Calculated properties

Ni_Se point defect in suspended monolayer 2H-WSe$_{2}$ by r2SCAN+rVV10 => most stable charge with Fermi level in mid gap 0.00 e
Zn_Mo point defect in suspended monolayer 2H-MoS$_{2}$ by rev-vdW-DF2 => most stable charge with Fermi level in mid gap 0.00 e
vanadium on W's site beside a vacancy of S in free-standing monolayer 2H-WS$_{2}$ by HSE06 => most stable charge with Fermi level in mid gap -1 e, highest stable charge 0.00 e, lowest stable charge -1 e